First-principles data

compound	symmetry	case	method	result
gallium aluminum fluoride (GaAlF4)	C2/m	-	r²SCAN+rVV10	mean Bader charge (Ga) 0.89 e; mean Bader charge (Al) 2.65 e; mean Bader charge (F) -0.88 e
Mg-Ni-Pd-Ga compound MgNiPd4Ga2	P4/mmm	-	DFT (r2SCAN)	mean Bader basin volume (Mg) 5.1 Å³; mean Bader basin volume (Ni) 11.4 Å³; mean Bader basin volume (Pd) 17.6 Å³; mean Bader basin volume (Ga) 12.8 Å³
K2Sr2PuO6	C2/m	-	DFT (r2SCAN)	magnetisation 0.11 T
barium platinum aluminum phosphide (Ba2Pt6AlP)	R-3m	-	DFT (r2SCAN)	volume 21.1 Å³ per atom
Cd2SnGeP4	I-4	-	DFT (r2SCAN)	electron mass (in the ab plane) 0.10 m_e; electron mass (along c) 0.093 m_e
Co2TeO6	P42/mnm	-	r²SCAN+U	gap slope with pressure 13.8 meV/GPa; calculated gap slope with log volume -3.33 eV; calculated least direct gap slope with log volume -3.41 eV; hydrostatic bulk modulus 242 GPa
Y4Bi2Sb	I-42d	121Sb Mössbauer spectrum	r²SCAN+rVV10	isomer shift against InSb (Sb) 1.65 mm/s; quadrupole coupling (Sb) -3.28 mm/s; field gradient Vzz (Sb) 7.47 ×10²¹ V/m²; field gradient's asymmetry (Sb) 0.00
Cu2ZrSe2S	C2/m	-	DFT (r2SCAN)	electron mass (along b) 0.45 m_e; electron mass (at 6° from [101]) 1.2 m_e; electron mass (at 20° from c) 3.0 m_e
La-Ru-Pd compound La4RuPd3	Pmm2	-	DFT (r2SCAN)	mean Bader basin volume (La) 23.1 Å³; mean Bader basin volume (Ru) 25.9 Å³; mean Bader basin volume (Pd) 27.2 Å³
CrNi2Rh	P4/mmm	-	DFT (r2SCAN)	interband ε2 (0.5 eV) 77; interband ε2 (0.75 eV) 45; interband ε2 (1 eV) 39; interband ε2 (1.25 eV) 37; interband ε2 (1.5 eV) 36; interband ε2 (2 eV) 46
Li2TiTaIr2Ga2	P-4m2	-	DFT (r2SCAN)	unscreened plasma energy of free electrons 2.99 eV; lowest plasmon 0.84 eV; width of clear window above plasmon 0.00 eV; sunlight absorbed by an opaque piece 55 %; daylight through a 10 nm film 16 %; width of hyperbolic range 0.00 eV
titanium tantalum gallium carbide (TiTaGaC)	P63mc	-	DFT (r2SCAN)	field gradient Vzz (Ti) 1.73 ×10²¹ V/m²; field gradient's asymmetry (Ti) 0.00; quadrupole coupling size (Ti) 10.3 MHz; highest NQR line (Ti) 2.21 MHz; field gradient Vzz (Ta) 8.07 ×10²¹ V/m²; field gradient's asymmetry (Ta) 0.00
strontium aluminum antimonide (SrAl2Sb2)	R-3m	-	r²SCAN+rVV10	bulk over shear modulus 1.60; longitudinal sound speed 4.57 km/s; transverse sound speed 2.67 km/s; mean sound speed 2.96 km/s; Debye temperature 284 K; minimum lattice thermal conductivity 0.57 W/(m K)
Na2MgTeS4	Imma	-	DFT (r2SCAN)	hole mass (along c) 0.41 m_e; hole mass (along b) 1.3 m_e; hole mass (along a) 2.2 m_e
Mg-Pd-Sn compound Mg2PdSn	Pmmn	-	DFT (r2SCAN)	absorption of a small sphere in water (400 to 700 nm) 13 μm²/μm³; absorption of a small sphere in water (700 to 1350 nm) 3.6 μm²/μm³
AuZnAl	Fddd	-	DFT (r2SCAN)	interband ε2 (0.5 eV) 112; interband ε2 (0.75 eV) 51; interband ε2 (1 eV) 33; interband ε2 (1.25 eV) 23; interband ε2 (1.5 eV) 15; interband ε2 (2 eV) 5.5
Y-Mg-Pd compound Y3Mg2Pd3	P63/mcm	-	DFT (r2SCAN)	volume 21.8 Å³ per atom
Ti-Rh-Ga compound Ti2RhGa2	P4/mbm	-	DFT (r2SCAN)	field gradient Vzz (Ti) -3.02 ×10²¹ V/m²; field gradient's asymmetry (Ti) 0.12; quadrupole coupling size (Ti) 18.1 MHz; highest NQR line (Ti) 3.86 MHz; field gradient Vzz (Rh) 3.18 ×10²¹ V/m²; field gradient's asymmetry (Rh) 0.00
AgPS3	C2/m	-	DFT (r2SCAN)	electron density of states mass 1.6 m_e; effective density of conduction states at 300 K 4.9e+19 per cm³; distance to the next conduction band 0.77 eV; hole mass 2.1 m_e; hole density of states mass 6.0 m_e; effective density of valence states at 300 K 3.7e+20 per cm³
palladium telluride (Pd2Te3)	R-3	-	DFT (r2SCAN)	volume 24.6 Å³ per atom
Y-Ti-Au-Al compound Y2TiAu3Al4	P-4m2	-	DFT (r2SCAN)	mean Bader basin volume (Y) 16.6 Å³; mean Bader basin volume (Ti) 13.7 Å³; mean Bader basin volume (Au) 34.4 Å³; mean Bader basin volume (Al) 11.5 Å³
lanthanum gallium bismuth nitride (La7GaBi2N2)	I4/mmm	-	r²SCAN+rVV10	field gradient Vzz (Ga) -1.28 ×10²¹ V/m²; field gradient's asymmetry (Ga) 0.00; quadrupole coupling size (Ga) 5.29 MHz; highest NQR line (Ga) 2.64 MHz; field gradient Vzz (Bi) -13.0 ×10²¹ V/m²; field gradient's asymmetry (Bi) 0.00
Eu5Cd2Sb5F	Cmcm	-	r²SCAN+rVV10	net moment 2.67 μB per atom
SrCa2PdO5	Immm	-	r²SCAN shifted to the HSE06 gap	refractive index at 589 nm (along a) 2.73; refractive index at 589 nm (along b) 2.22; refractive index at 589 nm (along c) 2.48
ScGa2Ge	P4/mmm	-	DFT (r2SCAN)	resistivity times mean free path along worst axis 10.5 ×10⁻¹⁶ Ω m²
calcium yttrium telluride (CaY2Te4)	Cmcm	-	r²SCAN+rVV10	mean Bader charge (Ca) 1.50 e; mean Bader charge (Y) 1.87 e; mean Bader charge (Te) -1.31 e
LaPtCu2	R3m	-	DFT (r2SCAN)	unscreened plasma energy of free electrons 4.01 eV; least unscreened plasma energy over polarisations 2.65 eV; lowest plasmon 8.80 eV; plasmonic quality −ε1/ε2 at 633 nm 0.34; sunlight absorbed by an opaque piece 41 %; daylight through a 10 nm film 30 %
HfNb2Be9	R-3m	-	DFT (r2SCAN)	volume 10.8 Å³ per atom
YInSn2	P4/mmm	119Sn Mössbauer spectrum	DFT (r2SCAN)	isomer shift against CaSnO3 or SnO2 (Sn) 2.42 mm/s; quadrupole splitting (Sn) -1.47 mm/s; field gradient Vzz (Sn) 17.5 ×10²¹ V/m²; field gradient's asymmetry (Sn) 0.32
Mg-Rh-Au compound Mg4Rh3Au	R-3m	-	DFT (r2SCAN)	nearest neighbours (Mg–Rh) 2.63 Å; nearest neighbours (Mg–Au) 2.73 Å
Ca2ScHfSb4	P2/m	-	r²SCAN+rVV10	electrons per atom (filled shells, Sc 3d) 1.8; band centre from the Fermi level (filled shells, Sc 3d) -1.55 eV; electrons per atom (filled shells, Hf 5d) 2.8; electrons per atom (filled shells, Sb 5s) 1.7; band centre from the Fermi level (filled shells, Sb 5s) -8.72 eV; electrons per atom (filled shells, Sb 5p) 4.2
Hf2RuRh	Pmma	-	DFT (r2SCAN)	reflectance (450 nm) 38 %; reflectance (550 nm) 42 %; reflectance (633 nm) 46 %; reflectance (650 nm) 46 %